[HSE06 hybrid DFT] MoSi2N4 (#160): calculated lowest direct bandgap = 2.60 eV
[HSE06 hybrid DFT] Ra2TiO4 (Pnma): calculated lowest direct bandgap = 5.38 eV, density ρ = 7.08 g cm⁻³, ΔE vs. competing phases = 6 meV per atom
[HSE06 hybrid DFT] KRuO3 (#148): calculated lowest direct bandgap = 2.20 eV
[HSE06 hybrid DFT] Cd3IrO6 (#206): calculated lowest direct bandgap = 1.68 eV
[r2SCAN meta-GGA] cubic double perovskite Ba2GdRuO6: calculated lowest direct bandgap = 1.06 eV
[HSE06 hybrid DFT] RbSbO3 (#201): calculated lowest direct bandgap = 3.62 eV
[r2SCAN meta-GGA] CaZn3S4 (Cmc21): calculated lowest direct bandgap = 2.89 eV
[HSE06+D3] C2N4Cl2 (#14): calculated lowest direct bandgap = 3.00 eV, density ρ = 1.94 g cm⁻³, ΔE vs. competing phases = 489 meV per atom
[r²SCAN+rVV10] Fe4VSe5 (#20): calculated lowest direct bandgap = 0.28 eV
[r2SCAN meta-GGA] Cu2SiO3 (#4): calculated lowest direct bandgap = 0.59 eV
[HSE06 hybrid DFT] MgB12H10 (#74): calculated lowest direct bandgap = 5.35 eV
[r2SCAN meta-GGA] FeGa2Al (#136): calculated lowest direct bandgap = 0.76 eV
[r2SCAN meta-GGA] Ba3IrO5 (P4bm): calculated lowest direct bandgap = 1.07 eV
[HSE06 hybrid DFT] alpha-LiMgP: calculated lowest direct bandgap = 3.29 eV
[HSE06 hybrid DFT] Bi2MnO4 (#14): calculated lowest direct bandgap = 2.65 eV
[r²SCAN+U] BaTi2O4 (#71): calculated lowest direct bandgap = 0.32 eV